{"compound": "NbS2Br2", "space_group": "C2/m, no. 12", "method": "DFT (r2SCAN)", "heat of formation [eV atom⁻¹]": -1.0}
{"compound": "TaICl3", "space_group": "Immm, no. 71", "method": "r2SCAN+rVV10", "heat of formation [eV atom⁻¹]": -1.4}
{"compound": "GdAlF6", "space_group": "R-3", "method": "r2SCAN+rVV10", "heat of formation [eV atom⁻¹]": -4.1}
{"compound": "Ba2FeO3Br", "space_group": "P4/nmm, no. 129", "method": "r2SCAN+U", "heat of formation [eV atom⁻¹]": -2.5}
{"compound": "Hg3O2(TeO3)", "space_group": "P3m1, no. 156", "method": "r2SCAN+rVV10", "heat of formation [eV atom⁻¹]": -0.6}
{"compound": "BaSc2F8", "space_group": "Fm-3m, no. 225", "method": "DFT (r2SCAN)", "heat of formation [eV atom⁻¹]": -4.0}
{"compound": "MgTiBr6", "space_group": "R-3, no. 148", "method": "r2SCAN+rVV10", "heat of formation [eV atom⁻¹]": -1.4}
{"compound": "Ta6InSn", "space_group": "Pm-3, no. 200", "method": "DFT (PBE)", "heat of formation [eV atom⁻¹]": 0.1}
{"compound": "Na11Pd2Au7", "space_group": "C2/m, no. 12", "method": "DFT (r2SCAN)", "heat of formation [eV atom⁻¹]": -0.3}
{"compound": "Co2Pt", "space_group": "Immm", "method": "DFT (r2SCAN)", "heat of formation [eV atom⁻¹]": -0.1}
{"compound": "CsAs3F10", "space_group": "P21, no. 4", "method": "DFT (r2SCAN)", "heat of formation [eV atom⁻¹]": -2.4}
{"compound": "Ca3Fe2O5Cl2", "space_group": "Fmm2, no. 42", "method": "DFT (r2SCAN)", "heat of formation [eV atom⁻¹]": -2.5}
{"compound": "RhBe", "space_group": "P213, no. 198", "method": "DFT (r2SCAN)", "heat of formation [eV atom⁻¹]": -0.4}
{"compound": "LiBaAs", "space_group": "P63/mmc, no. 194", "method": "DFT (PBE)", "heat of formation [eV atom⁻¹]": -1.0}
{"compound": "Y4Si2BrCl3", "space_group": "P3m1, no. 156", "method": "HSEsol", "heat of formation [eV atom⁻¹]": -1.7}
{"compound": "KLi2Gd2As3", "space_group": "R-3m", "method": "DFT (r2SCAN)", "heat of formation [eV atom⁻¹]": -1.2}
{"compound": "RbLi2Br3", "space_group": "Cmc21, no. 36", "method": "r2SCAN+rVV10", "heat of formation [eV atom⁻¹]": -1.8}
{"compound": "K2CrS2F4", "space_group": "C2/m, no. 12", "method": "r2SCAN+rVV10", "heat of formation [eV atom⁻¹]": -2.3}
{"compound": "Cs2CuBi", "space_group": "Cmcm, no. 63", "method": "DFT (PBE)", "heat of formation [eV atom⁻¹]": -0.2}
{"compound": "BiSbF6", "space_group": "P1", "method": "PBE0", "heat of formation [eV atom⁻¹]": -2.4}
{"compound": "Lu3MgH4", "space_group": "P4/mmm, no. 123", "method": "DFT (r2SCAN)", "heat of formation [eV atom⁻¹]": -0.6}
{"compound": "ThNi2H2", "space_group": "P6/mmm, no. 191", "method": "DFT (r2SCAN)", "heat of formation [eV atom⁻¹]": -0.4}
{"compound": "C40 NbSi2", "space_group": "P6422", "method": "DFT (r2SCAN)", "heat of formation [eV atom⁻¹]": -0.5, "experimental value": "formation enthalpy -0.4774 eV/atom"}
{"compound": "Fe2Ni2ZnB4", "space_group": "Immm", "method": "DFT (r2SCAN)", "heat of formation [eV atom⁻¹]": -0.2}